Relaxed structures from a DFT study of interstitial H near the interface of orthorhombic HfO2(100) on amorphous Al2O3

They can include metastable forms and reference structures, such as a clean host or a free molecule. Learned potentials proposed many of the starting structures, and made any amorphous part.

A periodic cell (Al54HHf50O181, charge -1), relaxed in r2SCAN:
286
Lattice="11.2608 0 0 0.0512 11.2991 0 0 0 24.4026" pbc="T T T"
O 7.086 3.964 0.037
O 6.175 1.595 0.1
O 3.606 8.165 0.112
O 7.466 8.697 0.118
O 4.497 10.738 0.09
O 1.386 3.417 0.155
O 4.665 4.475 0.234
O 8.582 6.116 0.153
O 10.047 10.06 0.363
O 8.938 2.186 0.484
O 11.087 6.471 0.517
O 1.824 10.971 0.521
Hf 6.401 11.069 0.951
Hf 1.905 1.678 1.128
Hf 8.822 4.256 1.14
Hf 4.131 6.384 1.06
Hf 11.062 8.342 1.217
Hf 1.073 5.08 1.413
Hf 9.841 0.634 1.544
Hf 5.519 3.044 1.468
Hf 7.524 7.214 1.506
Hf 3.25 9.709 1.467
O 3.77 1.81 1.808
O 8.149 10.905 1.975
O 10.602 4.036 2.058
O 1.543 8.572 2.068
O 5.912 6.153 2.211
O 9.421 7.92 2.381
O 0.432 1.157 2.474
O 7.308 3.41 2.545
O 2.807 5.635 2.513
O 5.096 10.184 2.459
O 6.053 1.21 2.696
O 3.855 7.974 2.717
O 1.636 3.391 2.758
O 8.348 5.658 2.769
O 10.565 10.232 2.822
O 0.408 6.375 3.103
O 7.096 8.514 3.13
O 2.659 10.895 3.134
O 9.376 1.759 3.209
O 4.885 3.934 3.226
Hf 4.343 0.64 3.722
Hf 8.802 9.635 3.692
Hf 11.116 2.899 3.764
Hf 2.117 7.419 3.788
Hf 6.589 5.131 3.858
Hf 7.541 1.85 4.079
Hf 3.07 4.091 4.108
Hf 9.868 6.335 4.06
Hf 5.314 8.626 4.096
Hf 0.813 10.864 4.099
O 3.182 2.017 4.618
O 9.969 4.327 4.643
O 0.93 8.83 4.65
O 5.399 6.568 4.668
O 7.71 11.052 4.66
O 9.225 8.068 5.033
O 0.167 1.309 5.098
O 2.408 5.829 5.108
O 4.657 10.38 5.11
O 6.899 3.544 5.157
O 5.8 1.284 5.367
O 1.306 3.555 5.37
O 8.065 5.844 5.356
O 3.534 8.104 5.362
O 10.29 10.384 5.39
O 8.841 2.088 5.78
O 4.303 4.286 5.847
O 11.084 6.553 5.811
O 6.512 8.805 5.819
O 2.063 11.047 5.839
Hf 1.942 1.801 6.378
Hf 8.711 4.112 6.398
Hf 4.234 6.352 6.399
Hf 10.91 8.628 6.378
Hf 6.5 10.852 6.387
Hf 9.943 0.689 6.711
Hf 5.455 2.857 6.734
Hf 0.971 5.144 6.715
Hf 7.811 7.465 6.739
Hf 3.238 9.659 6.741
H 8.53 9.245 6.914
O 6.055 6.246 7.247
O 3.735 1.682 7.281
O 10.55 3.98 7.276
O 1.494 8.532 7.283
O 8.192 11.24 7.474
O 0.48 1.116 7.714
O 7.241 3.381 7.7
O 2.758 5.647 7.693
O 5.059 10.154 7.796
O 9.693 7.744 7.867
O 10.579 10.177 7.942
O 6.022 1.19 8.047
O 1.644 3.373 8.007
O 8.42 5.623 7.975
O 3.873 7.922 7.982
O 9.44 1.865 8.491
O 4.894 3.961 8.473
O 0.441 6.149 8.51
O 7.154 8.391 8.523
O 2.678 10.727 8.506
Hf 8.79 9.622 8.901
Hf 4.348 0.561 9.043
Hf 11.116 2.891 9.023
Hf 6.611 5.117 8.972
Hf 2.104 7.341 8.983
Hf 7.611 1.741 9.321
Hf 3.103 4.003 9.344
Hf 0.795 10.762 9.27
Hf 9.866 6.346 9.379
Hf 5.34 8.516 9.41
O 5.336 6.47 9.824
O 3.178 1.956 9.922
O 0.912 8.746 9.894
O 10.05 4.314 10.023
O 7.677 11.031 9.966
O 2.453 5.715 10.23
O 0.199 1.205 10.264
O 7.012 3.516 10.271
O 9.225 8.109 10.417
O 8.016 5.832 10.521
O 4.693 10.29 10.502
O 3.501 8.018 10.644
O 10.286 10.394 10.572
O 5.704 1.295 10.69
O 1.315 3.467 10.704
O 6.649 8.807 11.056
O 8.815 1.965 11.155
O 4.343 4.205 11.209
O 11.062 6.589 11.199
O 2.071 10.866 11.176
Hf 1.861 1.543 11.49
Hf 8.573 4.1 11.601
Hf 4.08 6.235 11.608
Hf 10.984 8.717 11.609
Hf 6.49 10.792 11.67
Hf 0.772 5.013 11.891
Hf 7.833 7.366 11.935
Hf 9.956 0.584 12.117
Hf 3.367 9.505 12.088
Hf 5.318 2.692 12.159
O 5.874 6.734 12.353
O 10.384 4.059 12.646
O 3.4 1.928 12.725
O 2.349 5.871 12.717
O 8.388 10.598 12.659
O 1.476 8.489 12.759
O 0.39 1.598 12.9
O 7.07 3.372 12.927
O 8.304 5.659 13.067
O 9.635 8.037 13.105
O 11.031 10.286 13.091
O 6.109 0.91 13.175
O 5.174 9.776 13.194
O 3.792 7.672 13.404
O 7.352 8.192 13.827
O 9.379 1.912 13.902
Al 10.913 2.92 13.926
O 1.355 3.829 13.878
Al 5.597 7.736 13.878
O 2.832 10.407 13.872
Al 2.09 7.124 14.008
Al 8.641 9.452 14.042
Al 2.88 2.855 14.147
O 4.4 3.75 14.113
Al 1.168 9.868 14.155
Al 7.876 2.695 14.323
O 0.308 6.314 14.428
Al 7.657 5.696 14.704
Al 10.137 7.306 14.703
Al 6.367 0.318 14.797
O 5.908 6.036 14.801
Al 4.192 9.914 14.961
Al 4.457 5.116 15.177
O 7.752 10.504 15.227
O 2.746 5.777 15.341
O 1.559 8.38 15.263
O 8.059 4.101 15.396
Al 0.965 4.912 15.374
O 9.988 8.996 15.381
O 6.942 1.805 15.47
O 2.332 2.091 15.536
O 5.223 8.474 15.471
O 10.766 3.817 15.573
O 0.749 10.936 15.6
O 8.887 6.553 15.712
O 5.04 11.283 15.776
Al 1.635 0.889 16.483
O 3.208 9.917 16.488
Al 9.334 3.952 16.64
Al 10.96 9.916 16.557
O 4.418 4.838 16.934
Al 2.199 8.61 16.911
Al 8.166 10.253 16.921
Al 6.072 8.1 16.972
Al 7.28 1.974 17.157
O 1.149 5.207 17.199
O 9.027 2.301 17.274
O 7.811 8.583 17.295
Al 2.906 5.641 17.433
O 6.611 6.421 17.419
O 9.763 10.842 17.424
Al 4.32 10.964 17.457
Al 8.519 6.85 17.625
O 7.244 0.281 17.718
O 0.448 1.381 17.727
O 3.088 7.362 17.736
O 2.776 0.649 17.834
O 0.721 9.152 17.789
O 6.406 3.188 17.917
Al 5.903 4.828 17.896
O 5.316 9.388 17.893
O 8.957 5.053 17.97
Al 10.049 1.173 18.215
O 10.28 7.146 18.221
Al 0.205 5.844 18.563
O 5.022 0.274 19
Al 1.628 1.107 19.141
O 3.094 5.347 19.268
Al 11.295 8.326 19.275
Al 6.865 0.11 19.435
O 1.205 6.992 19.46
Al 4.976 9.226 19.583
O 1.659 2.863 19.707
O 5.812 4.936 19.661
O 7.946 6.796 19.704
Al 3.045 7.235 19.724
O 10.148 2.13 19.757
O 10.803 4.751 19.772
O 4.965 7.482 19.842
O 3.196 9.196 19.808
Al 8.994 5.139 19.944
O 0.517 11.162 19.943
O 8.745 0.193 19.962
O 9.775 8.887 20.113
Al 3.037 3.889 20.213
O 6.77 1.623 20.35
O 4.421 2.832 20.295
O 8.071 3.705 20.302
Al 6.271 6.455 20.32
O 6.412 9.981 20.337
Al 4.414 1.084 20.428
Al 0.077 3.215 20.394
Al 6.234 3.374 20.448
O 2.729 0.578 20.497
Al 8.556 1.986 20.615
Al 10.207 10.568 20.638
Al 2.04 10.228 20.725
O 0.81 8.928 20.953
Al 8.862 7.686 21.129
O 9.269 5.984 21.562
O 3.02 7.17 21.779
O 4.979 0.313 21.947
O 2.516 4.298 21.91
O 7.708 8.703 22.033
O 0.216 2.767 22.099
O 6.383 6.248 22.056
Al 6.306 10.277 22.089
O 6.18 3.509 22.264
O 8.699 2.067 22.382
O 0.464 6.335 22.422
Al 0.279 8.092 22.391
O 2.761 10.088 22.401
O 10.255 10.568 22.387
O 5.267 8.882 22.528
Al 2.127 5.897 22.627
Al 3.569 8.541 22.79
Al 1.79 2.991 22.895
O 9.829 7.985 22.88
Al 3.634 0.157 23.106
Al 6.551 7.769 23.098
Al 10.014 6 23.286
O 2.733 1.621 23.388
Al 7.249 2.487 23.374
Al 10.142 2.479 23.401
Al 6.01 4.973 23.386
Al 8.812 9.576 23.391
O 7.409 10.867 23.373
O 9.995 4.228 23.764
O 0.823 8.921 23.812
Al 0.27 10.667 23.791
O 11.117 1.123 24.209
O 5.874 6.674 24.306
O 2.421 5.841 24.352

A periodic cell (Al54HHf50O181, net moment 1 μB), relaxed in r2SCAN:
286
Lattice="11.2608 0 0 0.0512 11.2991 0 0 0 24.4026" pbc="T T T"
O 7.085 3.956 0.03
O 6.171 1.589 0.088
O 3.601 8.159 0.1
O 7.462 8.696 0.126
O 4.492 10.737 0.088
O 1.384 3.411 0.155
O 4.662 4.468 0.226
O 8.581 6.111 0.157
O 10.044 10.059 0.368
O 8.944 2.182 0.496
O 11.081 6.464 0.526
O 1.816 10.964 0.531
Hf 6.404 11.058 0.933
Hf 4.123 6.374 1.043
Hf 1.898 1.672 1.123
Hf 8.822 4.246 1.135
Hf 11.048 8.336 1.208
Hf 1.064 5.067 1.411
Hf 3.242 9.701 1.449
Hf 9.837 0.627 1.547
Hf 5.514 3.032 1.453
Hf 7.515 7.199 1.501
O 3.762 1.793 1.817
O 8.143 10.901 1.97
O 10.598 4.014 2.062
O 1.533 8.552 2.056
O 5.905 6.135 2.21
O 9.42 7.908 2.406
O 0.436 1.141 2.485
O 7.296 3.404 2.541
O 2.803 5.625 2.514
O 5.088 10.172 2.454
O 6.047 1.202 2.68
O 3.861 7.957 2.691
O 1.636 3.381 2.761
O 8.34 5.647 2.779
O 10.544 10.232 2.835
O 0.391 6.332 3.121
O 7.08 8.508 3.122
O 2.663 10.861 3.147
O 9.377 1.755 3.224
O 4.88 3.915 3.228
Hf 4.34 0.633 3.707
Hf 8.782 9.624 3.7
Hf 11.12 2.881 3.761
Hf 6.574 5.106 3.844
Hf 2.104 7.394 3.757
Hf 7.532 1.837 4.058
Hf 3.069 4.076 4.111
Hf 9.852 6.335 4.067
Hf 5.292 8.616 4.054
Hf 0.811 10.845 4.089
O 3.166 2 4.619
O 0.895 8.798 4.619
O 7.693 11.073 4.621
O 9.961 4.298 4.654
O 5.409 6.582 4.662
O 0.153 1.283 5.115
O 2.402 5.812 5.118
O 9.185 8.069 5.08
O 4.703 10.349 5.113
O 6.917 3.531 5.17
O 5.769 1.311 5.338
O 3.43 8.113 5.292
O 1.306 3.532 5.381
O 8.062 5.8 5.358
O 10.311 10.334 5.403
O 8.787 2.011 5.834
O 4.328 4.297 5.841
O 11.063 6.534 5.826
O 6.695 8.854 5.785
O 2.077 11.03 5.837
Hf 1.948 1.776 6.381
Hf 8.719 4.057 6.392
Hf 4.221 6.401 6.382
H 5.414 8.211 6.379
Hf 10.97 8.598 6.369
Hf 6.494 10.909 6.376
Hf 9.946 0.611 6.712
Hf 5.471 2.883 6.729
Hf 0.98 5.121 6.711
Hf 7.788 7.353 6.726
Hf 3.263 9.643 6.728
O 6.075 6.175 7.241
O 3.772 1.69 7.278
O 10.541 3.94 7.285
O 1.519 8.533 7.283
O 8.286 10.771 7.304
O 0.475 1.105 7.72
O 2.752 5.644 7.7
O 7.255 3.397 7.758
O 9.522 7.912 7.756
O 5.069 10.159 7.777
O 6.136 1.14 7.997
O 1.62 3.366 8.021
O 8.443 5.634 7.967
O 3.852 7.924 8.01
O 10.618 10.154 7.998
O 9.382 1.741 8.486
O 4.902 3.936 8.496
O 0.394 6.229 8.456
O 7.163 8.446 8.452
O 2.704 10.745 8.492
Hf 4.381 0.573 9.016
Hf 11.077 2.847 9.021
Hf 6.605 5.126 8.994
Hf 2.105 7.347 8.996
Hf 8.83 9.672 9.05
Hf 3.093 3.998 9.342
Hf 9.86 6.356 9.349
Hf 0.835 10.768 9.277
Hf 7.579 1.838 9.404
Hf 5.373 8.538 9.389
O 5.343 6.492 9.808
O 3.18 1.945 9.904
O 0.925 8.756 9.903
O 7.684 11.104 9.948
O 10.021 4.323 9.982
O 2.426 5.714 10.231
O 0.187 1.189 10.283
O 6.961 3.567 10.357
O 9.261 8.087 10.398
O 8.024 5.852 10.519
O 4.72 10.302 10.481
O 3.506 8.028 10.643
O 10.264 10.385 10.594
O 5.712 1.329 10.67
O 1.301 3.459 10.692
O 6.726 8.846 11.003
O 8.834 2.014 11.159
O 4.326 4.225 11.207
O 11.066 6.578 11.184
O 2.087 10.873 11.172
Hf 1.877 1.552 11.489
Hf 8.593 4.143 11.632
Hf 4.084 6.258 11.604
Hf 11.012 8.713 11.625
Hf 6.49 10.819 11.672
Hf 0.802 5.021 11.887
Hf 7.846 7.384 11.939
Hf 9.973 0.608 12.136
Hf 3.382 9.514 12.085
Hf 5.337 2.741 12.167
O 5.885 6.776 12.328
O 10.401 4.076 12.639
O 3.414 1.951 12.713
O 2.365 5.893 12.715
O 8.392 10.627 12.656
O 1.49 8.498 12.76
O 0.409 1.614 12.904
O 7.093 3.395 12.95
O 8.314 5.685 13.077
O 9.646 8.054 13.097
O 11.053 10.306 13.082
O 6.109 0.934 13.166
O 5.194 9.79 13.158
O 3.806 7.689 13.399
O 7.361 8.219 13.813
O 9.398 1.925 13.899
Al 10.934 2.939 13.928
O 1.369 3.851 13.868
Al 5.608 7.751 13.873
O 2.85 10.416 13.868
Al 2.104 7.137 14.018
Al 8.646 9.477 14.043
Al 2.892 2.871 14.14
O 4.415 3.768 14.097
Al 1.183 9.887 14.163
Al 7.899 2.711 14.34
O 0.318 6.332 14.426
Al 7.668 5.711 14.72
Al 10.149 7.326 14.707
Al 6.371 0.342 14.795
O 5.917 6.053 14.781
Al 4.195 9.927 14.972
Al 4.467 5.132 15.172
O 7.754 10.524 15.223
O 2.757 5.792 15.33
O 1.573 8.396 15.262
O 8.078 4.118 15.404
Al 0.976 4.93 15.374
O 10 9.021 15.369
O 6.95 1.823 15.472
O 2.334 2.11 15.526
O 5.237 8.495 15.46
O 10.78 3.83 15.57
O 0.76 10.954 15.599
O 8.896 6.577 15.711
O 4.991 0.001 15.769
Al 1.642 0.912 16.484
O 3.214 9.93 16.491
Al 9.352 3.961 16.648
Al 10.967 9.937 16.558
O 4.427 4.85 16.926
Al 2.205 8.621 16.918
Al 8.169 10.268 16.921
Al 6.081 8.114 16.969
Al 7.287 1.987 17.163
O 1.159 5.221 17.196
O 9.035 2.311 17.273
O 7.818 8.597 17.291
Al 2.916 5.65 17.44
O 6.62 6.431 17.404
O 9.766 10.856 17.421
Al 4.325 10.98 17.458
Al 8.526 6.864 17.63
O 7.245 0.294 17.718
O 0.453 1.392 17.728
O 3.097 7.371 17.733
O 2.785 0.671 17.832
O 0.724 9.164 17.787
O 6.41 3.198 17.924
Al 5.91 4.84 17.893
O 5.321 9.399 17.885
O 8.966 5.065 17.971
Al 10.055 1.182 18.219
O 10.287 7.157 18.219
Al 0.212 5.854 18.564
O 5.025 0.272 19.005
Al 1.633 1.117 19.142
O 3.1 5.354 19.268
Al 0.039 8.335 19.275
Al 6.872 0.115 19.436
O 1.212 7.003 19.457
Al 4.979 9.239 19.576
O 1.661 2.87 19.709
O 5.816 4.948 19.655
O 7.948 6.804 19.7
Al 3.05 7.244 19.725
O 10.151 2.139 19.759
O 10.808 4.76 19.773
O 4.969 7.494 19.839
O 3.199 9.204 19.808
Al 8.998 5.145 19.942
O 0.52 11.169 19.943
O 8.751 0.199 19.961
O 9.778 8.892 20.116
Al 3.04 3.895 20.211
O 6.773 1.628 20.348
O 4.425 2.838 20.286
O 8.074 3.711 20.299
Al 6.272 6.465 20.319
O 6.422 9.982 20.332
Al 4.419 1.091 20.427
Al 0.08 3.223 20.396
Al 6.236 3.38 20.431
O 2.734 0.585 20.5
Al 8.56 1.992 20.615
Al 10.21 10.573 20.64
Al 2.041 10.235 20.724
O 0.812 8.935 20.955
Al 8.861 7.691 21.125
O 9.267 5.989 21.562
O 3.02 7.169 21.775
O 4.986 0.316 21.945
O 2.518 4.297 21.911
O 7.71 8.703 22.037
O 0.216 2.767 22.102
O 6.382 6.253 22.057
Al 6.311 10.275 22.081
O 6.174 3.514 22.252
O 8.696 2.068 22.384
O 0.462 6.337 22.425
Al 0.277 8.095 22.39
O 2.76 10.092 22.402
O 10.253 10.568 22.39
O 5.268 8.886 22.528
Al 2.125 5.898 22.623
Al 3.569 8.543 22.779
Al 1.792 2.989 22.893
O 9.829 7.984 22.891
Al 3.639 0.159 23.097
Al 6.548 7.771 23.098
Al 10.013 5.999 23.281
O 2.732 1.618 23.395
Al 7.234 2.487 23.353
Al 10.142 2.475 23.402
Al 6.012 4.971 23.377
Al 8.812 9.574 23.39
O 7.409 10.864 23.372
O 9.995 4.226 23.767
O 0.82 8.919 23.814
Al 0.267 10.665 23.79
O 11.118 1.119 24.216
O 5.877 6.672 24.31
O 2.414 5.833 24.351

A periodic cell (Al54HHf50O181, charge +1), relaxed in r2SCAN:
286
Lattice="11.2608 0 0 0.0512 11.2991 0 0 0 24.4026" pbc="T T T"
O 7.099 3.946 0.012
O 6.189 1.581 0.084
O 3.617 8.157 0.107
O 7.451 8.719 0.141
O 4.506 10.737 0.093
O 1.394 3.411 0.155
O 4.678 4.469 0.23
O 8.588 6.116 0.151
O 10.056 10.06 0.366
O 8.987 2.184 0.512
O 11.093 6.465 0.529
O 1.833 10.957 0.534
Hf 6.427 11.039 0.916
Hf 4.136 6.37 1.043
Hf 1.914 1.667 1.113
Hf 8.836 4.244 1.12
Hf 11.069 8.34 1.204
Hf 5.533 3.024 1.444
Hf 1.075 5.07 1.401
Hf 9.86 0.626 1.537
Hf 7.523 7.2 1.493
Hf 3.261 9.697 1.454
O 3.776 1.796 1.82
O 8.165 10.903 1.975
O 10.609 4.028 2.067
O 1.554 8.547 2.061
O 5.914 6.144 2.218
O 9.439 7.904 2.403
O 0.451 1.142 2.482
O 7.314 3.4 2.532
O 2.815 5.621 2.509
O 5.111 10.17 2.46
O 6.065 1.2 2.678
O 3.875 7.958 2.717
O 1.647 3.376 2.754
O 8.357 5.647 2.772
O 10.581 10.216 2.829
O 0.415 6.349 3.129
O 7.11 8.502 3.128
O 2.678 10.864 3.148
O 9.396 1.746 3.228
O 4.898 3.913 3.224
Hf 4.354 0.636 3.696
Hf 11.13 2.881 3.746
Hf 8.805 9.625 3.675
Hf 6.6 5.103 3.829
Hf 2.128 7.399 3.76
Hf 7.547 1.826 4.046
Hf 3.079 4.064 4.083
Hf 9.862 6.35 4.052
Hf 5.329 8.628 4.07
Hf 0.83 10.852 4.083
O 3.179 1.998 4.622
O 9.982 4.308 4.649
O 0.963 8.809 4.649
O 7.705 11.053 4.626
O 5.46 6.576 4.688
O 0.174 1.288 5.115
O 2.43 5.813 5.106
O 9.198 8.083 5.076
O 4.69 10.367 5.117
O 6.933 3.524 5.161
O 5.789 1.297 5.341
O 1.318 3.543 5.376
O 8.072 5.81 5.351
O 3.559 8.094 5.358
O 10.337 10.333 5.399
O 8.814 2.013 5.825
O 4.332 4.275 5.833
O 11.082 6.542 5.824
O 6.59 8.821 5.823
O 2.089 11.041 5.849
Hf 4.227 6.334 6.34
Hf 1.952 1.791 6.374
Hf 8.754 4.062 6.35
Hf 10.976 8.598 6.368
Hf 6.509 10.867 6.356
Hf 9.965 0.612 6.701
Hf 5.486 2.86 6.711
Hf 0.988 5.123 6.704
Hf 7.741 7.391 6.692
Hf 3.261 9.662 6.72
O 3.774 1.707 7.292
O 10.56 3.942 7.286
O 6.064 6.198 7.263
O 1.555 8.525 7.279
O 8.3 10.771 7.302
O 0.488 1.109 7.723
O 7.278 3.388 7.728
O 2.766 5.644 7.686
O 9.509 7.92 7.747
O 5.069 10.169 7.801
O 8.485 5.617 7.933
O 6.139 1.144 8.002
O 1.631 3.37 8.027
O 3.945 7.885 8
O 10.645 10.145 7.991
O 9.397 1.735 8.486
O 4.922 3.963 8.489
O 0.414 6.245 8.46
O 7.164 8.465 8.458
O 2.717 10.741 8.505
Hf 6.738 5.038 8.927
Hf 4.384 0.61 9.021
Hf 11.085 2.85 9.02
H 4.696 6.37 9.019
Hf 2.116 7.37 8.978
Hf 8.851 9.666 9.038
Hf 3.109 3.977 9.348
Hf 9.873 6.365 9.34
Hf 0.843 10.776 9.283
Hf 7.601 1.793 9.406
Hf 5.382 8.69 9.37
O 5.322 6.446 9.755
O 3.184 1.952 9.931
O 0.941 8.755 9.909
O 10.034 4.332 10
O 7.674 11.081 9.952
O 2.508 5.734 10.196
O 0.196 1.198 10.282
O 7.012 3.547 10.315
O 9.26 8.084 10.395
O 7.998 5.857 10.48
O 4.715 10.349 10.487
O 3.562 8.032 10.624
O 10.27 10.385 10.59
O 5.723 1.343 10.693
O 1.306 3.476 10.702
O 6.706 8.849 10.99
O 8.84 1.998 11.166
O 4.338 4.219 11.228
O 11.062 6.572 11.179
O 2.085 10.878 11.178
Hf 1.861 1.553 11.506
Hf 8.573 4.134 11.628
Hf 11.008 8.71 11.63
Hf 4.018 6.242 11.656
Hf 6.487 10.822 11.698
Hf 0.733 4.991 11.913
Hf 7.834 7.386 11.926
Hf 3.364 9.505 12.085
Hf 9.965 0.597 12.155
Hf 5.299 2.721 12.214
O 5.859 6.781 12.267
O 3.39 1.934 12.745
O 10.358 4.053 12.673
O 2.308 5.881 12.709
O 8.385 10.618 12.662
O 1.49 8.487 12.753
O 0.396 1.608 12.915
O 7.084 3.365 12.941
O 8.276 5.678 13.05
O 9.636 8.045 13.093
O 5.177 9.755 13.132
O 11.055 10.295 13.08
O 6.079 0.912 13.193
O 3.785 7.646 13.393
Al 5.591 7.75 13.847
O 7.342 8.213 13.788
O 9.386 1.894 13.917
O 1.341 3.843 13.87
O 2.846 10.399 13.871
Al 10.916 2.915 13.961
Al 2.075 7.12 14.029
O 4.393 3.763 14.104
Al 8.628 9.466 14.051
Al 2.864 2.87 14.163
Al 1.176 9.883 14.174
Al 7.893 2.701 14.346
O 0.298 6.319 14.427
Al 7.656 5.706 14.712
O 5.901 6.046 14.744
Al 10.14 7.328 14.711
Al 6.357 0.343 14.827
Al 4.178 9.919 14.991
Al 4.453 5.136 15.173
O 7.731 10.512 15.226
O 2.739 5.783 15.318
O 1.556 8.389 15.262
O 8.077 4.115 15.396
Al 0.959 4.92 15.388
O 5.222 8.485 15.445
O 9.988 9.023 15.361
O 6.934 1.83 15.483
O 2.292 2.126 15.548
O 10.767 3.815 15.587
O 0.747 10.954 15.599
O 8.877 6.581 15.696
O 4.967 -0.001 15.777
Al 1.615 0.912 16.503
O 3.193 9.925 16.499
Al 10.949 9.941 16.558
Al 9.338 3.947 16.663
O 4.415 4.85 16.922
Al 2.186 8.615 16.924
Al 8.148 10.261 16.927
Al 6.063 8.107 16.962
Al 7.271 1.986 17.178
O 1.151 5.221 17.199
O 9.016 2.303 17.297
O 7.802 8.589 17.285
O 6.606 6.423 17.387
O 9.742 10.85 17.416
Al 2.906 5.646 17.453
Al 4.303 10.975 17.469
Al 8.512 6.863 17.629
O 7.217 0.288 17.713
O 0.425 1.376 17.745
O 3.092 7.369 17.727
O 2.771 0.673 17.839
O 0.707 9.167 17.784
O 6.391 3.195 17.941
Al 5.896 4.841 17.895
O 5.309 9.396 17.875
O 8.95 5.066 17.968
O 10.276 7.158 18.214
Al 10.026 1.161 18.258
Al 0.204 5.859 18.564
O 5.01 0.246 19.023
Al 1.617 1.122 19.152
O 3.095 5.358 19.272
Al 11.289 8.338 19.273
Al 6.868 0.115 19.436
O 1.207 7.01 19.451
Al 4.978 9.252 19.572
O 1.658 2.878 19.705
O 5.801 4.955 19.654
O 7.938 6.806 19.696
Al 3.048 7.252 19.726
O 10.153 2.158 19.775
O 10.8 4.771 19.773
O 4.965 7.505 19.836
O 3.195 9.211 19.803
O 8.773 0.217 19.918
Al 8.991 5.149 19.94
O 0.514 11.168 19.948
O 9.769 8.895 20.114
Al 3.042 3.895 20.209
O 6.78 1.624 20.349
O 4.422 2.831 20.272
O 8.063 3.718 20.298
Al 6.262 6.47 20.319
O 6.439 9.975 20.329
Al 4.404 1.088 20.433
Al 0.083 3.24 20.402
Al 6.228 3.379 20.411
O 2.719 0.592 20.512
Al 8.562 2.007 20.615
Al 10.21 10.572 20.639
Al 2.037 10.236 20.726
O 0.805 8.936 20.954
Al 8.855 7.691 21.12
O 9.262 5.994 21.56
O 3.017 7.174 21.774
O 4.988 0.313 21.944
O 2.527 4.295 21.911
O 7.713 8.7 22.047
O 0.224 2.772 22.104
O 6.374 6.257 22.056
Al 6.314 10.272 22.077
O 6.157 3.516 22.237
O 8.695 2.071 22.388
O 0.464 6.331 22.424
Al 0.282 8.088 22.386
O 2.76 10.091 22.405
O 10.248 10.569 22.389
O 5.268 8.888 22.528
Al 2.13 5.895 22.619
Al 3.569 8.542 22.782
Al 1.801 2.987 22.891
O 9.835 7.984 22.894
Al 3.645 0.154 23.101
Al 6.546 7.773 23.099
Al 7.212 2.486 23.319
Al 10.016 6.002 23.273
O 2.745 1.618 23.4
Al 10.151 2.476 23.4
Al 6.018 4.971 23.369
Al 8.823 9.576 23.384
O 7.419 10.867 23.361
O 10.005 4.23 23.762
O 0.831 8.916 23.809
Al 0.28 10.662 23.781
O 11.14 1.114 24.205
O 2.427 5.834 24.347
O 5.895 6.67 24.316
